First-principles data

Within DFT (r2SCAN), Ti8CN2 [C2/m] is found to have a formation enthalpy of -0.9 eV per atom.